DFT results

- IGZO (P2/m, No. 10), Sn(In)–V(Ga), Ga and Zn ordered in rows, charge -1, spin 1/2, on the In site with 6 O at a mean 2.19 Å, about C1 symmetry, nucleus: Zn with 4 O at 1.94 to 2.00 Å, 1.97 Å from the atom with the most spin: DD-PBE0 on HSE06 geometries (remark: the isotropic part lacks core polarization) isotropic hyperfine coupling constant of ⁶⁷Zn -17.7 MHz, ⁶⁷Zn anisotropic hyperfine constant b (A∥ = a + 2b) -1.84 MHz